{"formula": "Cl/Al(111) at a coverage of 10.9 atoms/nm²", "case": "recoil ejection of AlCl from the surface, kick along the outward normal to the group fragment of 1 Al and 1 Cl as a whole with ligands that it shared with its neighbours, which has 7 Al-Al and 1 Cl-Al bonds to the surface and whose Al lies 5.66 Å below the highest atom, 0.83 nm² cell at 0 K, one trajectory after a recoil of 3.125 eV", "xc": "r2SCAN molecular dynamics", "rise of the fragment of 1 Al and 1 Cl (at 17.06 fs) [Å]": 0.51, "rise of the fragment of 1 Al and 1 Cl (at 36.17 fs) [Å]": 1.03, "rise of the fragment of 1 Al and 1 Cl (at 57.13 fs) [Å]": 1.52, "rise of the fragment of 1 Al and 1 Cl (at 81.34 fs) [Å]": 2.03, "rise of the fragment of 1 Al and 1 Cl (at 111.74 fs) [Å]": 2.56, "rise of the fragment of 1 Al and 1 Cl (at 145.71 fs) [Å]": 3.02}